DFT results

compound & case & theory & remark & result \\
\hline
bare Mo(110) & reaction RuCpEt(CO)2 → Ru(C5H5)(CO)2* + Et* (RuCpEt(CO)2 = dicarbonyl(cyclopentadienyl)(ethyl)ruthenium), 1.12 nm² cell & r²SCAN+rVV10 & - & Bader charge of the reacting Mo atom at the transition state 0.52 e; Bader charge of the reacting Ru atom at the transition state 0.58 e; Bader charge of the reacting C atom at the transition state -0.36 e \\
α-cristobalite SiO2(101) surface with a single-silanol density of 4.9 nm⁻² & reaction O-Mo(NtBu)2(NMe2)* + H → O-Mo(NtBu)2* + HNMe2 (ligand's removal by a hydrogen atom; following O-H* + Mo(NtBu)2(NMe2)2 → O-Mo(NtBu)2(NMe2)* + HNMe2; the grafted Mo is bonded to one O of the surface), 1.63 nm² surface cell & r²SCAN+rVV10 & - & Bader charge of the reacting Mo atom at the transition state 2.17 e; Bader charge of the reacting N atom at the transition state -1.00 e; Bader charge of the reacting H atom at the transition state -0.05 e \\
bare W(110) slab & reaction MoCl5 → MoCl4* + Cl* at a full inhibitor layer of 1,2,4-triazole (bound by triazole → C2H3N3*; 2.7 per nm²), 1.48 nm² supercell & r²SCAN+rVV10 & an unconfirmed saddle; the inhibitors move aside, over an unknown barrier & Bader charge of the reacting Mo atom at the transition state 1.18 e; Bader charge of the reacting Cl atom at the transition state -0.62 e \\
bare Cu(111) slab & reaction MoO2Cl2 → MoO2Cl* + Cl* at a full inhibitor layer of 3-hexyne (bound by hexyne → C6H9* + ½ H2; 2.7 per nm²), 1.48 nm² supercell & r²SCAN+rVV10 & - & Bader charge of the reacting Mo atom at the transition state 2.03 e; Bader charge of the reacting Cl atom at the transition state -0.61 e \\